Compound, Symmetry, Theory, Formation energy [eV atom⁻¹]
Ca2Au5Ge2, P4/mmm, r2SCAN meta-GGA, -0.5
PdCdO3, R-3, r2SCAN meta-GGA, -0.8
EuTlS2, R-3m, r2SCAN+rVV10, -1.4
ordered LaRuGe0.5Si0.5, P4mm, r2SCAN meta-GGA, -0.8
FeAgF5, C2/c, r2SCAN+U, -2.1
ordered LiTe0.5S1.5, P21/c, r2SCAN meta-GGA, -0.8
U2CrTl2S6, C2/m, r2SCAN+rVV10, -1.2
rhombohedral PrOF, -, r2SCAN meta-GGA, -4.0